M06-SX predicts that Cs4N6BrCl in Cmmm (remark: doubtful: it includes the strain energy of another functional's geometry) has a ΔH_mix relative to Cs2N3Br (P4/mbm) and Cs2N3Cl (P4/mbm) of 1.839 meV per atom.